{"formula": "Br6 Ni1 Rb1 Ru1", "sg": "P312", "xc": "r2SCAN+U+rVV10", "mean atomic volume [Å³ per atom]": 31}
{"formula": "B2F4", "sg": "P21/c", "xc": "r2SCAN+rVV10 shifted to the HSE06 gap", "refractive index at 51° from [001] at a wavelength of 589 nm": 1.40, "RI at 589 nm (along b)": 1.40, "real part of the refractive index at 589 nm with the electric field 24° off the a axis": 1.45}
{"formula": "Sr2IrBiN", "sg": "P4/mmm", "xc": "r2SCAN+rVV10", "bulk resistivity times mean free path along the axis where the product is largest [×10⁻¹⁶ Ω m²]": 49.0}
{"formula": "Ba1 Bi2 In6", "sg": "P4/mmm", "xc": "r2SCAN+rVV10", "wavelength of the dip in reflectivity [nm]": 420, "R_min at the reflectivity dip [%]": 71}
{"formula": "Ru6 Si5 Ti1", "sg": "Cmmm", "xc": "r²SCAN", "imaginary part of the interband dielectric function at 3 eV": 24, "imaginary part of the interband dielectric function at 5 eV": 10}
{"formula": "PdPt6B3", "sg": "P1", "xc": "r²SCAN", "mean atomic volume [Å³ per atom]": 14}
{"formula": "Cd1 F6 K2 Pb1", "sg": "P2_1/c", "xc": "r²SCAN", "ΔEf [eV atom⁻¹]": -2.7}
{"formula": "Pd6 Si1 Zn2", "sg": "P-62m", "xc": "r²SCAN", "free-carrier plasma frequency [eV]": 5.63, "square root of the mean-square Fermi velocity [×10⁵ m/s]": 6.79, "ρ·λ [×10⁻¹⁶ Ω m²]": 11.8, "minimum plasma energy ħω_p [eV]": 5.22, "largest principal plasma frequency [eV]": 5.83, "ρ × λ (best axis) [×10⁻¹⁶ Ω m²]": 11.5}